Simulation summary

WC predicts that a Co dopant on a W site (Co_W) in WAl5 (space group P6322) (dopant: Co, 25%) has a D(E) averaged from about 0.4 eV below to about 0.4 eV above E_F of 0.332 states/eV per atom.

r2SCAN meta-GGA predicts that HfTa2Nb2 (space group R-3m) has a D(E) averaged from about 0.4 eV below to about 0.4 eV above E_F of 1.302 states/eV per atom.

DFT-LDA predicts that Cd3PbS4 (space group Pm-3m) has a D(E) averaged from about 0.4 eV below to about 0.4 eV above E_F of 0.126 states/eV per atom and a ΔH_mix relative to PbS (Fm-3m) and CdS (Fm-3m) of 55.62 meV atom⁻¹.

DFT (PBEsol) gives neutral antisite Au on the Sn sublattice (Au_Sn) in Au2CuSnTe4 (space group I-42m) (supercell size: 32 atoms) a D(E) averaged from about 0.4 eV below to about 0.4 eV above E_F of 0.476 states/eV per atom.

DFT (PBEsol) gives a neutral Y interstitial in Y3Pd12Bi (space group P4/mmm) (32-atom cell) a D(E) averaged from about 0.4 eV below to about 0.4 eV above E_F of 0.327 states/eV per atom.

DFT-LDA predicts that neutral antisite W on the Se sublattice (W_Se) (next to 2 Mo and 1 V) in WMo2VSe8 (space group Pmm2) (supercell size: 24 atoms) has a D(E) averaged from about 0.4 eV below to about 0.4 eV above E_F of 0.104 states/eV per atom.

HISS predicts that ordered LaPd2As1.5P0.5 (space group P-4m2) has a D(E) averaged from about 0.4 eV below to about 0.4 eV above E_F of 0.263 states/eV per atom.

BEEF-vdW gives a Zr dopant on a Pu site (Zr_Pu) (next to 6 B, 2 Pu and 12 Rh) in Pu2Ir3Rh3B4 (space group P6/mmm) (1 in every 4 substituted) a D(E) averaged from about 0.4 eV below to about 0.4 eV above E_F of 0.945 states/eV per atom, a DOS spin polarization near E_F of 61.13 %, a total spin magnetic moment of the cell of 15.36 Bohr magnetons and a max. atomic spin moment m_s of 5.086 Bohr magnetons.